crystal & case & functional & remark & result \\
\hline
gaseous Cr(CO)4(N2) & name: tetracarbonyl(dinitrogen)chromium & ωB97M-V//ωB97X-D3(BJ) & not checked against measurements; far from the other functionals; the double hybrid and the other functionals disagree; a ground state's spin is unsure & adiabatic ionization energy 6.92 eV \\
gaseous Pt(NH2)(acac) & name: (acetylacetonato)(amido)platinum & B2GP-PLYP-D3(BJ)//ωB97X-D3(BJ) & not checked against measurements & adiabatic ionization energy 7.61 eV; vertical electron affinity 0.35 eV; adiabatic electron affinity 1.01 eV; anion vertical detachment energy 2.08 eV \\
gaseous VCl2(NHtBu) & name: (tert-butylamido)dichlorovanadium & ωB97M-V//ωB97X-D3(BJ) & not checked against measurements & adiabatic ionization energy 8.13 eV \\
gaseous VCl3(NiPr2) & name: trichloro(diisopropylamido)vanadium & ωB97M-V//ωB97X-D3(BJ) & not checked against measurements; the double hybrid and the other functionals disagree; the ion is at best metastable & adiabatic ionization energy 8.29 eV \\
gaseous NiH(iPr-amd) & name: (N,N'-diisopropylacetamidinato)hydridonickel & ωB97M-V//ωB97X-D3(BJ) & not checked against measurements; a ground state's spin is unsure & adiabatic ionization energy 7.24 eV \\
gaseous Pd(OH)(dmap) & name: (1-dimethylamino-2-propoxo)(hydroxo)palladium & B2GP-PLYP-D3(BJ)//ωB97X-D3(BJ) & not checked against measurements; the ion is at best metastable & adiabatic ionization energy 7.60 eV \\
gaseous BCl(NC4H8) & name: chloro(pyrrolidino)boron & ωB97M-V//ωB97X-D3(BJ) & not checked against measurements & adiabatic ionization energy 6.08 eV \\
gaseous Se(NEtMe)2 & name: bis(ethylmethylamido)selenium & CCSD(T)//ωB97X-D3(BJ) & not checked against measurements; the ion is at best metastable & adiabatic ionization energy 7.18 eV \\
gaseous TaF4(NiPr2) & name: (diisopropylamido)tetrafluorotantalum & PBE0-D3(BJ)//ωB97X-D3(BJ) & not checked against measurements; the ion is at best metastable & adiabatic ionization energy 8.28 eV \\
gaseous Cu(MeCp)2 & name: bis(methylcyclopentadienyl)copper & ωB97M-V//ωB97X-D3(BJ) & not checked against measurements; a ground state's spin is unsure & adiabatic ionization energy 6.57 eV \\
gaseous Pt(CO)2(py) & name: dicarbonyl(pyridine)platinum & r2SCAN-D4//ωB97X-D3(BJ) & not checked against measurements & adiabatic ionization energy 7.12 eV; vertical electron affinity 0.57 eV; adiabatic electron affinity (the anion is in loosely held pieces) 0.81 eV; anion vertical detachment energy (the anion is in loosely held pieces) 1.58 eV \\
gaseous AlCl(hmds) & name: (bis(trimethylsilyl)amido)chloroaluminium & ωB97M-V//ωB97X-D3(BJ) & not checked against measurements & adiabatic ionization energy (the cation is rearranged) 5.81 eV \\
gaseous GeCl3(NiPr2) & name: trichloro(diisopropylamino)germane & PBE0-D3(BJ)//ωB97X-D3(BJ) & not checked against measurements; the ion is at best metastable & adiabatic ionization energy 7.93 eV \\
gaseous Nb(tBu)F4 & name: (tert-butyl)tetrafluoroniobium & B2GP-PLYP-D3(BJ)//ωB97X-D3(BJ) & not checked against measurements; the ion is at best metastable & adiabatic ionization energy 8.72 eV \\
gaseous NbCl4(SMe2) & name: tetrachloro(dimethyl sulfide)niobium & ωB97M-V//ωB97X-D3(BJ) & not checked against measurements & adiabatic ionization energy 7.42 eV \\
gaseous HfCl4(C2H4) & name: tetrachloro(ethylene)hafnium & CCSD(T)//ωB97X-D3(BJ) & not checked against measurements; DFT may falsely share the charge between the ion's pieces & adiabatic ionization energy (the cation is in loosely held pieces) 9.95 eV \\
gaseous TaCl3(NiPr2) & name: trichloro(diisopropylamido)tantalum & ωB97M-V//ωB97X-D3(BJ) & not checked against measurements & adiabatic ionization energy 6.28 eV \\
gaseous PdCl(tmeda) & name: chloro(tetramethylethylenediamine)palladium & ωB97M-V//ωB97X-D3(BJ) & not checked against measurements & adiabatic ionization energy 6.44 eV \\
gaseous ZnCl2 & name: zinc dichloride & r2SCAN-D4//ωB97X-D3(BJ) & not checked against measurements; this method's vertical and adiabatic electronic energies are in an impossible order, so at least one is poor & adiabatic ionization energy 11.25 eV \\
gaseous Ta(CH2SiMe3)Cl4 & name: tetrachloro(trimethylsilylmethyl)tantalum & ωB97M-V//ωB97X-D3(BJ) & not checked against measurements; the ion is at best metastable & adiabatic ionization energy 9.12 eV \\
gaseous TiF4(OH2) & name: aquatetrafluorotitanium & CCSD(T)//ωB97X-D3(BJ) & not checked against measurements; DFT may falsely share the charge between the ion's pieces & adiabatic ionization energy (the cation is in loosely held pieces) 11.90 eV \\
gaseous Ni(allyl)(hfac) & name: (allyl)(hexafluoroacetylacetonato)nickel & PBE0-D3(BJ)//ωB97X-D3(BJ) & not checked against measurements & adiabatic ionization energy (the cation is rearranged) 8.26 eV; vertical electron affinity 0.98 eV; adiabatic electron affinity 1.43 eV; anion vertical detachment energy 1.74 eV \\
gaseous Co(C2Me2)(CO)2 & name: (2-butyne)dicarbonylcobalt & ωB97M-V//ωB97X-D3(BJ) & not checked against measurements & adiabatic ionization energy 6.51 eV \\
gaseous Co(SMe2) & name: (dimethyl sulfide)cobalt & ωB97M-V//ωB97X-D3(BJ) & not checked against measurements; a ground state's spin is unsure & adiabatic ionization energy 5.55 eV \\
gaseous Mn(hfac) & name: (hexafluoroacetylacetonato)manganese & ωB97M-V//ωB97X-D3(BJ) & not checked against measurements & adiabatic ionization energy 6.99 eV \\
gaseous MoCl6 & name: molybdenum hexachloride & CCSD(T)//ωB97X-D3(BJ) & not checked against measurements; a large triples correction & adiabatic ionization energy (the cation is rearranged) 9.21 eV; vertical electron affinity 4.50 eV; adiabatic electron affinity 4.77 eV; anion vertical detachment energy 4.75 eV \\